DFT results

## Ni5S4O12Br2 (P-1), gap: HSE06, wavelength: 193, period: 100, width: 30, height: 150
r2SCAN+U with the gap of HSE06, with independent particles results
film's refractive index n at 193 nm: 2.10
film's extinction coefficient k at 193 nm: 0.25

## monoclinic MnCuO2, gap: G0W0, wavelength: 193, period: 100, width: 30, height: 150
r2SCAN+U with the gap of VASP's G₀W₀@r2SCAN, with independent particles results
film's refractive index n at 193 nm: 1.72
film's extinction coefficient k at 193 nm: 1.65

## In4SbS8 (Cm), gap: HSE06, wavelength: 193, period: 100, width: 30, height: 150
PBEsol, with independent particles results
film's refractive index n at 193 nm: 1.92
film's extinction coefficient k at 193 nm: 1.86

## AuCsP (Cmce), gap: own, wavelength: 193, period: 100, width: 30, height: 150
r2SCAN+rVV10, with independent particles results
film's refractive index n at 193 nm: 1.33
film's extinction coefficient k at 193 nm: 1.45

## cupromolybdite (Mo2Cu3O9), gap: own, wavelength: 193, period: 100, width: 30, height: 150
r2SCAN+U, with independent particles results
film's refractive index n at 193 nm: 2.09
film's extinction coefficient k at 193 nm: 1.00

## Co24Pt5 (I-43m), gap: HSE06, wavelength: 193, period: 100, width: 30, height: 150
PBEsol, with independent particles results
film's refractive index n at 193 nm: 1.19
film's extinction coefficient k at 193 nm: 1.68

## Ti2VO5 (C2/c), gap: HSE06, wavelength: 193, period: 100, width: 30, height: 300
r2SCAN+U with the gap of HSE06, with independent particles results
film's refractive index n at 193 nm: 2.19
film's extinction coefficient k at 193 nm: 1.17

## Re2MgBa3O9 (P-3m1), gap: own, wavelength: 193, period: 100, width: 30, height: 150
r2SCAN with the gap of VASP's r2SCAN, with independent particles results
film's refractive index n at 193 nm: 2.33
film's extinction coefficient k at 193 nm: 0.26